Computed values

With r2SCAN+rVV10, we obtain for Cr3GaTe8 (space group P-3m1) a ΔEf of -0.29 eV/atom.

With r²SCAN, we obtain for Ni6Pd2Hg2Zn5Al2 (space group Cmmm) a ΔEf of -0.36 eV/atom.

Calculations on N6Th5 (space group Cmcm) with r²SCAN yield a ΔEf of -1.72 eV/atom.

With r²SCAN, we obtain for LiSc3Zn4 (space group Im-3m) a ΔEf of -0.34 eV/atom.

With r2SCAN+rVV10, we obtain for In2Se2Te (space group C2) a ΔEf of -0.55 eV/atom.

With r²SCAN, we obtain for Au8Ge8KSc6Sr (space group P31m) a ΔEf of -0.71 eV/atom.

In experiments on MnSiO3 (P-1), the formation enthalpy is -301.3 kcal/mol (298 K). Calculations on rhodonite (manganese(II) metasilicate) with r2SCAN+U yield a ΔEf of -2.71 eV/atom.

With r²SCAN, we obtain for Tc6CoIr3 (space group P21/m) a ΔEf of -0.21 eV/atom.

Calculations on wurtzite-derived BeCN2 with r²SCAN yield a ΔEf of -0.47 eV/atom.

With r2SCAN+rVV10, we obtain for AuIn2KS3Se (space group P3m1) a ΔEf of -0.79 eV/atom.

Calculations on Mg9In14GeS32 (space group Cmm2) with r²SCAN yield a ΔEf of -1.03 eV/atom.

Calculations on V48Ga15BC16 (space group Pmm2) with r²SCAN yield a ΔEf of -0.49 eV/atom.

With r²SCAN, we obtain for AgNb3O10Pb2 (space group I4_1/amd) a ΔEf of -2.30 eV/atom.

With r2SCAN+rVV10, we obtain for HO2PdRa2 (space group Immm) a ΔEf of -1.72 eV/atom.

Calculations on IO5V (space group P2_1) with r2SCAN+rVV10 yield a ΔEf of -1.37 eV/atom.

Calculations on Zr33PdAu11C30 (space group P3) with r²SCAN yield a ΔEf of -0.85 eV/atom.

Calculations on AlCaSc (space group I4/mmm) with r²SCAN yield a ΔEf of -0.16 eV/atom.

Calculations on C14Cs3 (space group C2/m) with r²SCAN yield a ΔEf of -0.02 eV/atom.

With r²SCAN, we obtain for BaCaCsH3S (space group I4mm) a ΔEf of -1.01 eV/atom.

With LAK, we obtain for BaMgP2Sr (space group Cmc2_1) a ΔEf of -1.13 eV/atom.

With r2SCAN+rVV10, we obtain for Cd2CsIn5Pt4 (space group P4/nmm) a ΔEf of -0.45 eV/atom.

Calculations on H2O2Pb4S5Sr2 (space group C2) with vdW-DF3-opt2 yield a ΔEf of -1.25 eV/atom.

Calculations on CsHgSe3Tb (space group Cmcm) with r2SCAN+rVV10 yield a ΔEf of -1.47 eV/atom.

Calculations on AsCuSSi (space group P3m1) with HSE yield a ΔEf of -0.36 eV/atom.

With r2SCAN+U, we obtain for H2Mn2Ni13O32Zn15 (space group Cm) a ΔEf of -1.43 eV/atom.

Calculations on LaInSe2 (space group R-3m) with r2SCAN+rVV10 yield a ΔEf of -1.53 eV/atom.

Calculations on Ac2MgN4Si (space group P3_121) with r2SCAN+rVV10 yield a ΔEf of -1.47 eV/atom.

Calculations on O3RhTb (space group P2_1/m) with r2SCAN+rVV10 yield a ΔEf of -2.50 eV/atom.

Calculations on As6CaHeRu6Sc4 (space group R3m) (spin-restricted) with r²SCAN yield a ΔEf of -0.64 eV/atom.

Calculations on NaBaCoWO6 (space group F-43m) (no spin) with r²SCAN yield a ΔEf of -2.22 eV/atom.

With r2SCAN+rVV10, we obtain for Al3In4MgN12SbSnZn2 (space group P1) a ΔEf of -0.55 eV/atom.

With r²SCAN, we obtain for Al5Ni3S (space group R-3m) a ΔEf of -0.63 eV/atom.